Computed values

| formula | symmetry | system | theory | remark | result |
|---|---|---|---|---|---|
| In<sub>7</sub>Mg<sub>2</sub> (10-10) | P-31m, No. 162 | film thickness 10.3 Å | HSE06 hybrid DFT | - | workfunction 3.64 eV |
| TlNi<sub>2</sub>Se<sub>2</sub> (101) | I4/mmm, No. 139 | film thickness 7.3 Å | DFT (PBEsol) | - | workfunction 4.83 eV |
| Mg2Fe3P | R-3m | - | r2SCAN meta-GGA | not the ground state; doubtful: it includes the strain energy of another functional's geometry | formation energy per atom -0.12 eV/atom |
| NiSr<sub>2</sub>H<sub>5</sub> (100) | I4mm, No. 107 | film thickness 5.2 Å | r²SCAN+rVV10 | - | near-Fermi-level density of states (DOS, window half-width ≈ 0.2 eV) 0.400 states/eV per atom |
| Ga<sub>2</sub>In<sub>2</sub>AsSb<sub>3</sub> | Pm, No. 6 | P-on-Sb substitution (site 3 of 3), substitution level 1/12 | SevenNet-l3i5 (machine-learned potential) | - | substitutional energy -0.40 eV |
| TiZr<sub>5</sub>C<sub>6</sub> | C2/m, No. 12 | - | r2SCAN meta-GGA | - | formation energy per atom -1.02 eV/atom |
| Al<sub>3</sub>Fe<sub>3</sub>Mn<sub>2</sub> (010) | Immm, No. 71 | film thickness 5.9 Å | r2SCAN meta-GGA | - | near-Fermi-level density of states (DOS, window half-width ≈ 0.2 eV) 0.880 states/eV per atom; spin polarisation near the Fermi level -25.19 %; largest local spin magnetic moment μ<sub>spin</sub> 2.699 μ_B |
| Zn<sub>2</sub>Hg<sub>3</sub>Te<sub>5</sub> | Cm, No. 8 | vanadium-on-Zn substitution, substitution level 1/6 | HSE06 hybrid DFT | - | calculated largest E<sub>g</sub> near the Fermi energy 0.498 eV; calculated HOMO-LUMO gap 0.498 eV; total spin magnetic moment of the cell 3 μ_B; largest local spin magnetic moment μ<sub>spin</sub> 2.717 μ_B |
| CuLaSrSe<sub>3</sub> | P-1, No. 2 | neutral Cu antisite on the Se site (3-fold site), vs. pure elements, 36 atoms/cell | PBEsol+D3 | doubtful: it includes the strain energy of another functional's geometry | formation energy E<sub>f</sub> 4.27 eV |
| AgPtCu10 | I4/mmm | - | r2SCAN meta-GGA | - | formation energy per atom 0.00 eV/atom |
| AgAu<sub>4</sub>Pt (010) | Cmc2<sub>1</sub>, No. 36 | film thickness 7.4 Å | HSE06 hybrid DFT | - | calculated bandgap energy 0.00 eV |
| AgCo<sub>4</sub>Ta | F-43m, No. 216 | neutral Ag antisite on the Ta site, vs. pure elements, 24 atoms/cell | HSE06 hybrid DFT | doubtful: it includes the strain energy of another functional's geometry | formation energy E<sub>f</sub> -0.03 eV |